Simulation summary

crystal	symmetry	method	volume [Å³/atom]
BiBaSeS	R3m	DFT (PBEsol)	29